Computed values

| Compound | System | Method | Remark | Reverse barrier [eV] |
|---|---|---|---|---|
| Si dangling bond backed by two C and one N near the nitrided SiO2/4H-SiC(11-20) interface | 0.6 Å into the 4H-SiC from interface 2, total charge +1, reaction: Si-H → bare Si + H in a nearby bond | r2SCAN | one path at one site in one model; an end point may not be fully relaxed; the same calculation in HSE06 missed its lab check | 0.18 |
| fluorinated anatase TiO2(101), with 5.2 terminal F and 5.2 bridging F per nm² | etch step *TiF2 + HCl(g) → *TiF2-Cl + H (on 1 F) (HCl splitting its H-Cl bond), 1.16 nm² slab model | r²SCAN+rVV10 | not checked against measurements; other bonds change too; the product isn't quite the equation's | 0.77 |